{"formula": "O2 adsorbed on Ir(111) precovered with 1.2 (Cp) per nm²", "case": "1.61 nm² cell", "xc": "rev-vdW-DF2", "shortest bond from adsorbate O to surface Ir [Å]": 1.97, "O-O bond length within the adsorbate [Å]": 1.42}